{"compound": "AgCdGaTe3", "space_group": "I-42d", "method": "r²SCAN", "electronic contribution to the dielectric constant from r2SCAN": 9.09}
{"compound": "PtSmGe2", "space_group": "No. 71", "method": "r²SCAN", "K_0 [GPa]": 121}
{"compound": "RbYTe2O6 (101) surface", "space_group": "No. 62", "method": "r²SCAN", "γ_surf [J m⁻²]": 0.32}
{"compound": "Co4Tc3Ge", "space_group": "No. 139", "method": "r²SCAN", "magnetic moment [μB per atom]": 0.00}
{"compound": "Ca2V2O7", "space_group": "P-1", "method": "r²SCAN", "atomic volume [A^3/atom]": 13.1}
{"compound": "Sn9TiO20", "space_group": "No. 12", "method": "r²SCAN", "lattice thermal conductivity along the a axis at 300 K from the Boltzmann transport equation with r2SCAN [W/mK]": 26.13, "κ_L along b at 300 K (r2SCAN, phonon BTE) [W/mK]": 23.40, "c-axis κ_lat at 300 K from first-principles Boltzmann transport (r²SCAN) [W/mK]": 21.70, "mean free path above which phonons carry half of the heat at 300 K (Boltzmann transport, r²SCAN) [nm]": 73.7, "average LTC at 300 K excluding isotope scattering, from r2SCAN Boltzmann transport calculations [W/mK]": 24.54, "four-phonon scattering rate of heat-carrying phonons normalized to their total rate at 300 K (Boltzmann equation, r2SCAN functional) [%]": 4.0}
{"compound": "ZnNa2SiO4", "space_group": "No. 7", "method": "r²SCAN", "calculated E_g [eV]": 3.89}
{"compound": "Pd4Mn", "space_group": "No. 65", "method": "r²SCAN", "K_0 [GPa]": 166}
{"compound": "Nd3NiTe", "space_group": "P21/m", "method": "r²SCAN", "atomic volume [A^3/atom]": 28.8}
{"compound": "wurtzite AlN", "space_group": "P63mc", "method": "a calculation of effective masses (r2SCAN on HSE06's structure, without spin-orbit coupling)", "m*_e along the lightest axis [m_e]": 0.31, "effective electron mass m_n* in the direction of largest mass [m_e]": 0.32, "m*_DOS,e [m_e]": 0.31, "interband spacing to the next-higher band at the electron band edge [eV]": 2.62, "minimum interband spacing to the next-higher band over near-edge electron states [eV]": 2.54, "magnitude of the exchange splitting of the conduction band edge [eV]": 0.00}
{"compound": "Cu2TiO3", "space_group": "Cmc21", "method": "r²SCAN", "K_0 [GPa]": 38}
{"compound": "La2NiP2", "space_group": "P63/mmc", "system": "wavelength: 633, thickness: 10", "method": "PBEsol", "CIE b*": 5, "chroma": 7, "solar absorptance α_s (flat surface) [%]": 58, "light transmittance τ_v of a layer of thickness 10 nm under daylight illumination [%]": 38, "width of the spectral range with hyperbolic behavior [eV]": 0.00, "difference in reflectivity between polarization directions at a wavelength of 633 nm [points]": 2}
{"compound": "Sn4Cu3CaO12", "space_group": "No. 204", "method": "r2SCAN+U with the gap of HSE06, with independent particles", "Im(ñ) of the film at 248 nm": 0.52, "248 nm refractive index (RI) of the film": 2.18}
{"compound": "K2CdGeS4", "space_group": "I-42m", "method": "r2SCAN+rVV10", "magnetic moment [μB per atom]": 0.00}
{"compound": "Sc3SbTe2", "space_group": "No. 164", "method": "PBEsol", "electron-phonon resistivity at 300 K along the direction of highest conductivity [micro-ohm cm]": 36.66, "resistivity anisotropy ρ_max/ρ_min": 1.12, "resistivity due to phonon scattering at 77 K, calculated with Ziman's formula [micro-ohm cm]": 7.46, "temperature coefficient of resistivity (TCR) due to electron-phonon scattering at 300 K [% per K]": 0.351, "Drude relaxation time at 300 K [fs]": 6.3, "DFT-PBEsol intraband plasma frequency [eV]": 4.42}
{"compound": "Ruddlesden–Popper V3Sr4O10", "method": "r²SCAN", "atomic volume [A^3/atom]": 12.1}
{"compound": "Ca(BrO3)2·H2O (010) surface", "space_group": "No. 14", "method": "r²SCAN", "remark": "perhaps lowered by a distortion", "γ_surf [J m⁻²]": 0.35}
{"compound": "scheelite-type MoCaO4", "space_group": "No. 88", "method": "a fit to the RPA's screening (on r2SCAN's bands)", "inverse screening length [Å⁻¹]": 1.42}
{"compound": "Zn3Nb3N", "space_group": "No. 227", "method": "r²SCAN", "K_0 [GPa]": 185}
{"compound": "SnAu4Ag5", "space_group": "No. 2", "method": "r²SCAN", "mass density [g/cm^3]": 13.38, "cohesion energy [eV per atom]": 3.16, "electronic DOS g(E_F) [per eV per atom]": 0.28}
{"compound": "Ta2ThO7 (100) surface", "space_group": "No. 12", "method": "r2SCAN+rVV10", "γ_surf [J m⁻²]": 1.14}
{"compound": "ZrSnTe", "space_group": "P4/nmm", "method": "the Boltzmann equation for a metal (on r2SCAN's electron-phonon coupling, with PBEsol's spin-orbit correction)", "electron λ_mfp (300 K, r2SCAN, any SOC correction applied) [nm]": 14.0, "phonon-limited electrical resistivity at 300 K (r2SCAN, including any spin-orbit correction) [micro-ohm cm]": 37.14, "ρ(300 K) for 8 nm × 8 nm wire (r2SCAN, SOC-corrected where applicable) [micro-ohm cm]": 73.3, "Drude relaxation time at 300 K [fs]": 35.98, "r2SCAN electrical resistivity anisotropy ratio (max/min, including any SOC correction)": 9.21, "phonon-limited resistivity at 300 K along the most conductive direction (r2SCAN, with any spin-orbit correction) [micro-ohm cm]": 26.10}
{"compound": "TaV2C2", "space_group": "R-3m", "method": "r2SCAN, quasi-harmonic to first order", "direction-averaged linear expansion coefficient α_L(300 K) computed with the r2SCAN functional [×10⁻⁶ K⁻¹]": 5.27, "average linear thermal expansion coefficient from 300 to 1000 K calculated with r2SCAN [×10⁻⁶ K⁻¹]": 6.5, "thermodynamic Gruneisen parameter γ_th at T = 300 K from the r2SCAN meta-GGA": 1.39, "α_V B_T (300 K, r²SCAN) [MPa/K]": 3.90}
{"compound": "half-Heusler NiFeSb", "method": "r²SCAN", "mass density [g/cm^3]": 7.94, "decomposition energy (negative if stable) [meV per atom]": 108, "cohesion energy [eV per atom]": 4.00, "electronic DOS g(E_F) [per eV per atom]": 0.09}